Simulation summary

gas-phase electron-impact dissociative ionization e + VOF → VO⁺ + F + 2e
functional: r2SCAN-D4//ωB97X-D3(BJ)
remark: not checked against measurements
0 K thermochemical threshold energy: 13.15 eV

the Σ73 (981)[-111] symmetric tilt grain boundary in bcc Mo
functional: r2SCAN meta-GGA
nearest-neighbor Mo-Mo distance (shortest): 2.45 Å

amorphous InGaZnO_x (In/Ga/Zn molar ratio 3/1/1), In atom (bonded to 6 O; 3.69 Å from the defect) at an O vacancy holding one H (charge +1; as H on metal; the missing O was bonded to 3 In; nearest metals In at 2.0 Å, In at 2.1 Å, In at 2.2 Å, In at 3.2 Å and Ga at 3.6 Å)
functional: r2SCAN meta-GGA
remark: not checked against measurements; a learned potential made the glass; without the cell's charged background, about 0.2 eV higher per unit of positive charge; with the core hole its sign may differ
initial-state In 1s binding energy relative to the average for indium in the defect-free film: -0.02 eV
In 1s binding energy shift in the initial-state approximation, relative to the same atom without the defect: 0.03 eV

nitrided 4H-SiC(11-20)/SiO2 stack, Si dangling bond (backed by two C and one N) (charge -1; 0.4 Å into the 4H-SiC from the interface; nearest its centre are Si at 0.0 Å, N at 1.9 Å and C at 2.0 Å) in a stack
functional: PBEsol on HSE06 geometries
remark: atoms' shifts narrowly missed their lab check; one small model of the interface
initial-state Si 2p binding-energy shift caused by the defect (mean over 2 atoms 3.2 Å from the defect's centre, the 2nd highest in value of 3 sorts there): -0.58 eV
initial-state ΔBE(Si 2p) due to the defect (single atom, highest ΔBE of 3 site types 3.2 Å from defect center): -0.54 eV
defect-induced initial-state ΔEB(N 1s) for one atom at a distance of 3.2 Å from the defect center: -0.58 eV
defect-induced ΔEB(Si 2p) (initial state, averaged over 2 atoms 3.3 Å from the defect center): -0.62 eV
defect-induced initial-state ΔEB(O 1s) for one atom at a distance of 3.5 Å from the defect center: -0.49 eV
defect-induced initial-state ΔEB(O 1s) for one atom at a distance of 3.6 Å from the defect center: -0.49 eV

gas-phase dissociative electron attachment e⁻ + Cu(acac)(OH2) → Cu(OH2)⁻ (as loosely held pieces) + acac, acac: acetylacetonato
functional: PBE0-D3(BJ)//ωB97X-D3(BJ)
remark: not checked against measurements
0 K thermochemical threshold energy: 2.37 eV

the gas-phase reaction InCl3(OH2) → InCl3 + H2O
functional: a collision-limit estimate on r2SCAN-D4//PBE0-D3(BJ)
remark: not checked against measurements
log₁₀ of the upper-bound high-pressure-limit rate coefficient in s⁻¹ at 200 °C: 7.4
log₁₀ of the upper-bound high-pressure-limit rate coefficient in s⁻¹ at 300 °C: 9.0
log₁₀ of the upper-bound high-pressure-limit rate coefficient in s⁻¹ at 400 °C: 10.0

free-standing HfO2 slab (parent phase: polar orthorhombic Pca21, orientation: (011), cation layers: 8), polar axis c, with 3 H2O taken up on each face and 1 × (H⁺ taken off on the positive face and H⁺ added on the negative face) per 37 Å² cell
functional: r2SCAN+rVV10
remark: not checked against measurements
average bond length in cation layer 1 from the positive polar surface: 2.106 Å
average bond length in cation layer 2 from the positive polar surface: 2.140 Å
average bond length in cation layer 3 from the positive polar surface: 2.130 Å
average bond length in cation layer 4 from the positive polar surface: 2.132 Å
average bond length in cation layer 5 from the positive polar surface: 2.131 Å
average bond length in cation layer 6 from the positive polar surface: 2.131 Å

amorphous InGaZnO4 cooled from the melt at 270 K/ps, O atom (bonded to 1 In and 3 Zn; 2.71 Å from the defect) at an O vacancy holding two H (charge 0; as two H on metals; the missing O was bonded to 2 In, 1 Ga and 1 Zn; nearest metals Ga at 1.8 Å, In at 2.2 Å, In at 2.3 Å, Zn at 2.3 Å and In at 3.6 Å)
functional: LAK on r2SCAN geometries
remark: such values missed their lab check; a learned potential made the glass
nuclear quadrupole coupling constant C_Q of ¹⁷O: 2.86 MHz

Ru_3 cluster on the clean RuAl(110) surface, lowest flat-lying form
functional: DFT (PBEsol)
shortest intracluster Ru–Ru distance: 2.39 Å
shortest interatomic distance to Ru in the surface: 2.36 Å
overall charge state of the cluster from Bader charge analysis: -1.35 e
Hirshfeld-partitioned net spin moment on the supported cluster: 0.0 Bohr magnetons
cluster–support adhesion energy, E_adh (gas-phase cluster fixed in the adsorbed geometry as reference, positive for binding): 12.54 eV

wurtzite AlN alloyed with Zn and V at 8.33% and 4.17% of the cation sites, respectively, stress-free, one quasi-random Al42Zn4V2N48 cell, uniform polarization reversal through the layered hexagonal structure
functional: DFT (PBEsol)
remark: the same calculation in r2SCAN+rVV10 missed its lab check; real films switch at far lower fields
intrinsic coercive field for forward switching, from the steepest slope of the energy path: 25.1 MV/cm
intrinsic coercive field from the maximum slope of the switching path, backward: 24.9 MV/cm

amorphous InGaZnO_x (In/Ga/Zn molar ratio 1/1/2), O atom (of a hydroxyl; neighbours Zn at 1.97 Å (which has 4 O), In at 2.13 Å (6 O); H at 0.986 Å; 0.99 Å from the defect) at interstitial H (charge +1; as a hydroxyl; nearest metals Zn at 2.6 Å, In at 2.6 Å, In at 2.8 Å, Zn at 2.8 Å and Ga at 3.0 Å)
functional: LAK with a full core hole on r2SCAN geometries
remark: such values missed their lab check; a learned potential made the glass
ΔE_onset (O K-edge XAS, relative to the same atom without the defect): 1.62 eV
O K-edge NEXAFS centroid shift referenced to the same atom without the defect: 1.25 eV

diamond cubic Si (Fd-3m), vacancy of Si next to interstitial Cl, net spin 1 μB at charge +2 and 0 μB at charge +1
functional: r2SCAN meta-GGA
remark: may be a broken-symmetry spin state; one charge would lose its carrier to a band
generalised configuration coordinate offset ΔQ between the +2 and +1 charge states: 1.17 amu^½ Å
ΔR_max between charge states +2 and +1: 0.15 Å

bare Ru(0001) slab, O atom (in CH3O2S; bonded to S, and to Ru of the surface; one of 2 alike) of reacted MeSO3H (split into CH3O2S (on Ru) and OH (on Ru)), coverage 0.99 per nm²
functional: PBEsol ΔSCF on r2SCAN+rVV10 geometries
remark: its lab check passed, but had no case like this; other products may be lower
O 1s XPS peak position on a Fermi-referenced binding-energy scale calibrated with one measured line: 531.05 eV

CNTi2 (I41/amd, #141), vacancy-mediated Ru diffusion on the Ti sublattice, an ordered alloy
functional: RPBE on r2SCAN geometries
remark: the same calculation in r2SCAN missed its lab check; diffusion in real samples may be far faster
activation energy of diffusion with equilibrium vacancies, referenced to bulk Ti: 8.74 eV

gas-phase dissociative ionization e⁻ + SiMe(SH) → SiMe⁺ + SH + 2 e⁻
functional: PBE0-D3(BJ)//ωB97X-D3(BJ)
remark: not checked against measurements
0 K thermochemical threshold energy: 10.87 eV

aqueous [Ta(NO2)(OH)4(H2O)], distorted octahedral, singlet, ligand bound by 1 O; ligand, in any protonation state: nitrite
functional: B3LYP-D4/C-PCM with no outer waters
O-H bond distance (most positive H): 0.972 Å
zero-point vibrational energy: 224.2 kJ mol⁻¹
CN_Ta: 6